MACE-MPA-0 (machine-learned potential) run on Pd3CoSe2Te2 (P3m1), +2.4% biaxial strain in the (0001) plane, other dimensions held finished: E_strained − E_unstrained = 13.82 meV/atom, mean biaxial stress (tension positive) = 4.447 GPa